Simulation summary

orthorhombic Sc6Ir2In [Immm], 193Ir Mössbauer effect by r2SCAN → mean isomer shift against Ir metal 2.44 mm/s
tetragonal Ba2Pd3AgGa4 [P-4m2] by r2SCAN → volume 21.7 Å³/atom
tetragonal K2ReCl5F [I4mm] by r2SCAN+rVV10 shifted to the HSE06 gap → onset of direct absorption at 1 per μm 3.38 eV, calculated onset above band gap 0.50 eV, onset of direct absorption at 10 per μm 3.41 eV, direct absorption at 589 nm 0.00 per μm, efficiency of an ideal solar cell 0.5 μm thick by direct absorption 1.3 %
trigonal PbPa2Se6 [P-31m] by r2SCAN+rVV10 → mean Bader basin volume (Pb) 26.7 Å³, mean Bader basin volume (Pa) 20.1 Å³, mean Bader basin volume (Se) 35.5 Å³
tetragonal SrPdPtGe2 [P4/nmm] by r2SCAN → interband ε2 (3 eV) 5.4, interband ε2 (5 eV) 5.8
monoclinic K3PmAc2S6 [C2/m] by r2SCAN+rVV10 shifted to the HSE06 gap → refractive index at long wavelengths 2.10, electronic permittivity 4.43, refractive index at 589 nm 2.20, birefringence at long wavelengths 0.103, birefringence at 589 nm 0.126, Abbe number 16
orthorhombic La2Si4CN6 [Pnma] by r2SCAN with spin–orbit coupling → valence spin splitting 0.00 meV, valence spin splitting coefficient α 0.00 eV Å, conduction spin splitting 0.00 meV, conduction spin splitting coefficient α 0.00 eV Å
monoclinic NaLiGe2F6 [C2/c] by r2SCAN → mean Bader basin volume (Na) 8.9 Å³, mean Bader basin volume (Li) 3.1 Å³, mean Bader basin volume (Ge) 20.9 Å³, mean Bader basin volume (F) 17.2 Å³